DFT results

K3BiSe4 in #65 by DFT-PBEsol (remark: doubtful) -> density of states within about 0.2 eV of the Fermi level 0.388 states/eV per atom
VNbMoP3 in #146 by TM -> density of states within about 0.2 eV of the Fermi level 0.498 states/eV per atom